First-principles data

PBEsol run on HfSiO4 (space group I41/amd), Fe substituting for Si, 1 in 8 finished: net magnetic moment of the simulation cell (spin only) = 4 μ_B, max. atomic spin moment ms = 2.804 μ_B
r2SCAN+SOC run on Mg2RhBiO6 (space group R3), neutral Bi vacancy, 40-atom cell, from the pure elements (remark: doubtful: it includes the strain energy of another functional's geometry) finished: defect formation energy = 5.79 eV
r²SCAN run on Sr2AuZn3 (space group Imm2, orthorhombic) finished: DOS near EF (about ±0.4 eV) = 0.592 states/eV per atom
HSE06 run on BaOsFeO6 (space group P312, trigonal), (11-20) surface, 7.6 Å film finished: max. atomic spin moment ms = 4.045 μ_B
PBEsol run on NiAgCu4Al2 (space group R3m, rhombohedral) finished: E_f = -0.16 eV per atom
PET-OMAD-S (machine-learned potential) run on HfZrZn4 (space group Immm, orthorhombic), (100) surface, 6.4 Å film finished: γ_surf = 1.70 J/m²
r2SCAN+D3(BJ) run on TiSnPtS6 (space group R3, rhombohedral), nanosheet, 1 layer finished: E_f = -0.76 eV per atom
HSE06 run on Ti4BN2 (space group Cmcm) finished: DOS near EF (about ±0.4 eV) = 0.296 states/eV per atom
PBEsol run on Ag2SnSe2Te (space group Cmc21, orthorhombic), (010) surface, 7.5 Å film finished: γ_surf = 0.14 J/m²
HISS run on Al4PAsSb2 (space group P3m1) finished: theoretical largest energy gap near the Fermi level = 1.389 eV, theoretical E_gap (HOMO-LUMO) = 1.389 eV
LAK run on RaSrCdSb2 (space group Cmc21, orthorhombic) finished: theoretical minimum direct band gap = 0.970 eV
r²SCAN run on HgS (space group Pmmn, orthorhombic), (100) surface, 4.2 Å film finished: γ_surf = 0.17 J/m²
LDA run on rock-salt CrN (space group Fm-3m), (001) surface, 4.1 Å film (remark: not the ground state; doubtful: it includes the strain energy of another functional's geometry) finished: γ_surf = 0.97 J/m²
WC run on In4HfSn2O12 (space group P1, triclinic) (remark: doubtful: it includes the strain energy of another functional's geometry) finished: E_f = -1.95 eV per atom
r²SCAN run on Al2WO6 (space group P-31m), (11-20) surface, 7.2 Å film (remark: doubtful: the cell's symmetry or starting geometry may have kept it from a lower structure) finished: theoretical minimum direct band gap = 2.251 eV
r²SCAN run on CsSnF3 (space group Pnma, orthorhombic), (010) surface, 6.8 Å film (remark: doubtful: it includes the strain energy of another functional's geometry) finished: γ_surf = 0.25 J/m²
HISS run on LaNiIn (space group P-62m, hexagonal) finished: theoretical electronic band gap = 0.00 eV
optB88-vdW run on Sc3Zn4Si2 (space group P31m, trigonal), germanium replacing silicon, 1 in 6 (remark: doubtful: it includes the strain energy of another functional's geometry) finished: energy of substitution = -0.01 eV
PBEsol run on Fr2AgSbCl6 (space group Fm-3m, cubic), neutral chlorine vacancy, 30-atom cell finished: theoretical E_gap (HOMO-LUMO) = 0.048 eV
rev-vdW-DF2 run on β-Nb2C, (10-10) surface, 15.6 Å film finished: WF = 3.92 eV
HSE06 run on BiB2O4F (space group P32), Ge substituting for B (next to 1 F and 3 O), 1 in 6 finished: a = 6.963 Å, c-axis lattice parameter = 6.517 Å, average distance from the impurity site to the 4 nearest atoms = 1.841 Å, relative change in volume per atom = 8.048 %
r²SCAN run on Pt6CuSb (space group P4/mmm), Zn substituting for Pt (next to 4 Cu and 8 Pt), 1 in 24 finished: energy of substitution = -0.96 eV
PBEsol run on HfO2 (space group Pca21), (110) surface, 7.2 Å film finished: γ_surf = 1.58 J/m²
r²SCAN run on YZrAs (space group I4/mmm, tetragonal) finished: DOS near EF (about ±0.4 eV) = 0.812 states/eV per atom